First-principles data

ordered Zn0.25Cd0.75O [Pm-3m] | GGA-PBE | E_f -1.01 eV/atom
SnSO4 [Pnma], sheet, 2 layers | rev-vdW-DF2 | E_vac − E_CBM 4.45 eV
MoSeTe [P63mc] | LDA | theoretical smallest valence-to-conduction band gap at the same k-point 1.298 eV
CoIrSi2 [Pmc21] | SevenNet-l3i5 (machine-learned potential) | E_f -0.61 eV/atom
Al3CuAg [P3m1] | GGA-PBE | N(E) within ~0.2 eV of EF 0.336 states/eV per atom
GeSi4C [P3m1], neutral F interstitial, 24-atom cell | GGA-PBEsol | displacement d_max of the most displaced host atom 1.014 Å
ordered Sn0.5Ge0.5Si4C [Cm] | GGA-PBE | mass per unit volume 3.419 g/cm³ | avg. NN distance rNN 2.137 Å | a 19.24 Å | b 3.603 Å | c 6.166 Å | conventional unit cell angle β 90.39 °
InAs (indium arsenide) [P3m1], H_{i} (q = 0), 36-atom supercell at +2% equibiaxial strain parallel to (0001), In-rich growth conditions | AM05 (remark: doubtful: it includes the strain energy of another functional's geometry) | formation energy E_f 1.08 eV